DFT results

Compound & Case & Functional & Remark & log10 of the unblocked reaction probability per gas-surface encounter at 300 °C (no blocking by the layer) \\
\hline
loss of one H atom from adsorbed BH$_{3}$ to the Mo(110) surface, leaving BH$_{2}$* and H*, at a (CH$_{3}$)$_{3}$CN precoverage of 2.9 per nm² & A = 1.75 nm² & harmonic transition-state theory on optB88-vdW//rev-vdW-DF2 & the same calculation in rev-vdW-DF2 missed its lab check on clean surfaces' barriers; the barrier may be too high, as the path starts above the reactants' lowest state; any barrier to entering the layer is left out & 0.0 \\
reaction Ru(C6H6)(chd)* → Ru(cyclo[CCHCHCHCHCH])(chd)* + H* on Ru(0001) precovered with 1.3 C6H6 per nm² & 1.59 nm² cell, chd: 1,3-cyclohexadiene & harmonic transition-state theory on r2SCAN+rVV10//rev-vdW-DF2 & the same calculation in rev-vdW-DF2 missed its lab check on clean surfaces' barriers; the barrier may be too high, as the path starts above the reactants' lowest state; any barrier to entering the layer is left out & 0.0 \\
loss of one H atom from adsorbed Rh(CH$_{2}$CHCH$_{2}$)$_{3}$ to the Rh(111) surface, leaving Rh(CH$_{2}$CHCH$_{2}$)$_{2}$(CH$_{2}$CHCH)* and H*, at a NH precoverage of 5.7 per nm² & A = 1.57 nm² & harmonic transition-state theory on optB88-vdW//rev-vdW-DF2 & the same calculation in rev-vdW-DF2 missed its lab check on clean surfaces' barriers; the barrier may be too low, as DFT didn't follow the whole path; any barrier to entering the layer is left out; DFT didn't follow the whole path; may be too fast, as any rise to the separated fragments isn't counted & -5.6 \\